Calculated properties

ScMgAl in P63/mmc | DFT-r2SCAN | electric field gradient Vzz at Sc -1.61 ×10²¹ V/m² | η of the EFG at Sc 0.00 | abs(CQ) for Sc 8.58 MHz | highest NQR transition frequency for Sc 1.84 MHz | electric field gradient Vzz at Mg 0.01 ×10²¹ V/m² | electric field gradient Vzz at Al -0.44 ×10²¹ V/m²
tetragonal Au5MnSb in P4/mmm, no. 123 | DFT-r2SCAN | electric field gradient Vzz at Mn -0.40 ×10²¹ V/m² | η of the EFG at Mn 0.03 | abs(CQ) for Mn 3.20 MHz | highest NQR transition frequency for Mn 0.958 MHz | electric field gradient Vzz at Sb 8.86 ×10²¹ V/m² | η of the EFG at Sb 0.07
MnGeO in Pmn21 | DFT-r2SCAN | electric field gradient Vzz at Mn -1.24 ×10²¹ V/m² | η of the EFG at Mn 0.51 | abs(CQ) for Mn 9.88 MHz | highest NQR transition frequency for Mn 2.83 MHz | electric field gradient Vzz at Ge -15.6 ×10²¹ V/m² | η of the EFG at Ge 0.37
tetragonal MnKP in P4/nmm, no. 129 | DFT-r2SCAN | electric field gradient Vzz at K 0.121 ×10²¹ V/m² | η of the EFG at K 0.00 | abs(CQ) for K 0.176 MHz | highest NQR transition frequency for K 0.088 MHz | electric field gradient Vzz at Mn 2.83 ×10²¹ V/m² | η of the EFG at Mn 0.00